## hydroxylated α-cristobalite SiO2(101) (4.9 OH/nm², as single silanols) with 4.9 HF/nm² added, recoil ejection of F from the surface, kick along the outward normal to the F atom, which has no covalent bonds to the surface and lies 1.97 Å below the highest atom, 1.63 nm² cell at 0 K, one trajectory after a recoil of 3.608 eV, the departing fragment being the kicked atoms with any ligands that hung on them, less any that have broken away
r2SCAN molecular dynamics results
remark: may be off, as the trajectory didn't conserve energy well
F_restore on the departing fragment, t = 98.86 fs: 0.88 eV/Å
F_restore on the departing fragment, t = 115.78 fs: -0.15 eV/Å
F_restore on the departing fragment, t = 133.27 fs: -1.14 eV/Å
F_restore on the departing fragment, t = 151.78 fs: -2.58 eV/Å
F_restore on the departing fragment, t = 172.07 fs: 0.68 eV/Å

## rearranged form of amorphous HfO2 with F, then modified (added HF: 1.7 per nm²), recoil ejection of HfF from the surface, 12.23 eV kick of the HfF group as a whole away from the surface along its normal, attached through 4 Hf-F and 1 Hf-O bonds, Hf 1.84 Å below the topmost atom, 1.19 nm² cell at 0 K, one trajectory, fragment = kicked atoms with any co-departing ligands, minus dropped ones
r2SCAN molecular dynamics results
remark: may be off, as the trajectory didn't conserve energy well; a learned potential made the glass
F_restore on the departing fragment, t = 191.8 fs: 3.99 eV/Å
F_restore on the departing fragment, t = 250.3 fs: 1.59 eV/Å
F_restore on the departing fragment, t = 305.8 fs: 3.42 eV/Å
F_restore on the departing fragment, t = 368.8 fs: 2.59 eV/Å

## AlN(0001) with three of every four top Al atoms bonded to NH2 and the fourth to NH3, recoil ejection of Al(NH2) from the surface, Al(NH2) launched outward along the surface normal with 13.92 eV, all its atoms at one velocity, 3 Al-N surface bonds, Al 2.42 Å below the highest atom, 1.00 nm² cell at 0 K, single run, the outgoing fragment being the kicked atoms with any ligands still hanging on, minus any that broke away
r2SCAN molecular dynamics results
remark: may be off, as the trajectory didn't conserve energy well
F_restore on the departing fragment, t = 6.83 fs: 5.39 eV/Å
F_restore on the departing fragment, t = 13.69 fs: 7.04 eV/Å
F_restore on the departing fragment, t = 22.43 fs: 6.63 eV/Å
F_restore on the departing fragment, t = 34.38 fs: 4.95 eV/Å
F_restore on the departing fragment, t = 50.88 fs: 1.29 eV/Å
F_restore on the departing fragment, t = 73.38 fs: 1.48 eV/Å

## HCl-treated Si(110) (starting termination of one H per top Si, uptake of 1.6 HCl per nm²), recoil ejection of Cl from the surface, kick along the outward normal to the Cl atom, which has 1 Cl-Si bond to the surface and is outermost, 1.25 nm² cell at 0 K, one trajectory after a recoil of 4.276 eV, the departing fragment being the kicked atoms with any ligands that hung on them, less any that have broken away
r2SCAN molecular dynamics results
F_restore on the departing fragment, t = 10.64 fs: 1.94 eV/Å
F_restore on the departing fragment, t = 23.34 fs: 2.45 eV/Å
F_restore on the departing fragment, t = 38.74 fs: 2.58 eV/Å
F_restore on the departing fragment, t = 69.54 fs: -0.24 eV/Å
F_restore on the departing fragment, t = 98.14 fs: 1.51 eV/Å
F_restore on the departing fragment, t = 159.74 fs: -1.83 eV/Å

## W(110)-(2×1)-O, 0.5 ML O in threefold hollow sites, recoil ejection of WO from the surface, outward-normal kick to the whole WO group incl. shared ligands, 10 W-W and 2 O-W bonds to the surface, W 1.20 Å below the highest atom, 1.13 nm² cell, 0 K, single trajectory at 10.74 eV recoil, departing fragment = kicked atoms plus ligands still attached, minus any that broke away
r2SCAN molecular dynamics results
F_restore on the departing fragment, t = 202.41 fs: -1.20 eV/Å
F_restore on the departing fragment, t = 268.41 fs: 0.42 eV/Å
F_restore on the departing fragment, t = 349.4 fs: -0.95 eV/Å

## restructured form of amorphous Al2O3 with F, recoil ejection of AlF from the surface, one trajectory at a recoil energy of 21.05 eV, collective outward-normal kick to AlF including bridging ligands, 4 Al-O, 1 Al-F and 1 F-Al surface bonds, Al 2.99 Å below the highest atom, 1.11 nm² cell, 0 K, departing species defined as the kicked atoms and any ligands hanging on them, excluding any that split off
r2SCAN molecular dynamics results
remark: a learned potential made the glass
F_restore on the departing fragment, t = 55.93 fs: 4.29 eV/Å
F_restore on the departing fragment, t = 77.75 fs: -3.93 eV/Å
F_restore on the departing fragment, t = 95.45 fs: 1.14 eV/Å
F_restore on the departing fragment, t = 113.92 fs: 0.38 eV/Å